Crystal; Symmetry; Case; Method; Remark; Computed widest gap near the Fermi level [eV]; Computed gap between filled and empty levels [eV]
MgMoF5; C2/c; neutral Mg vacancy, 28-atom cell; r2SCAN-L; not the ground state; 1.205; 0.000